Simulation summary

Calculations on the reaction Ru(C2H5)Cp(CO)2* → Ru(C2H4)Cp(CO)2* + H* on Ru(10-15) precovered with 1.8 (Cp) per nm² (in-plane cell area 1.69 nm²) with RPBE//rev-vdW-DF2 (remark: the barrier may be far too high, as the path may not begin at the reactant's lowest pose) yield an activation barrier relative to the adsorbed reactant of 1.35 eV and a transition-state energy referenced to the vapor-phase reactant of 0.80 eV.
With ωB97M-V//r2SCAN+rVV10, we obtain for adsorbed ZrCl4 on 4H-SiC(000-1):H with every surface C site bearing one H (1.02 intact molecules per nm²) (remark: not checked against measurements) an adsorption energy (negative if bound) of -0.47 eV.